Calculated properties

[HSE06] Pt1 Ta2 W1 (Ama2, no. 40) (remark: doubtful: it includes the strain energy of another functional's geometry): energy relative to the composition-weighted average of W3Pt and Ta3Pt in their Pm-3n forms = -18.62 meV atom⁻¹